Formula; Space group; Case; Method; Remark; Result
NbSi2; P6422; (10-12) surface, outer planes as cut: NbSi/Si/Si/Si at depths of 0.0/0.4/0.8/0.9 Å; RPBE//rev-vdW-DF2; "not checked against measurements; the surface reconstructs far from this termination"; surface energy (at mid-range chemical potentials) 2.11 J/m²
SiH2OH adsorbed on Ru(10-15); -; -; optB88-vdW//rev-vdW-DF2; "the same calculation in rev-vdW-DF2 missed its lab check; a bond is so stretched that an adsorbate may be little more than its pieces; some starts fell apart, so it may be short-lived"; formation energy (against H2O(g), SiH4(g) and H2(g)) -3.03 eV
polar orthorhombic (Pca21) ZrO2 with Sr on 3.12% of the cation sites and compensating vacancies on 1.56% of the O sites; -; clamped to the polar phase's (111) plane at -3% biaxial strain, in its own lowest orientation, one quasi-random Zr31SrO63 cell; r2SCAN meta-GGA; not checked against measurements; "shortest edge of the pseudocubic cell 5.040 Å; middle edge of the pseudocubic cell 5.064 Å; longest edge of the pseudocubic cell 5.230 Å"
gaseous toluene; -; -; ωB97M-V//ωB97X-D3(BJ); -; "vertical ionization energy 8.84 eV; adiabatic ionization energy 8.63 eV"